Within r2SCAN, Cs2K2OF2 (Cmmm) is found to have a ρ of 3.64 g cm⁻³ and a cohesion energy of 3.21 eV per atom. Mn3F8 (P21/c) was studied in r2SCAN+U+rVV10, where its formation enthalpy equals -2.79 eV per atom.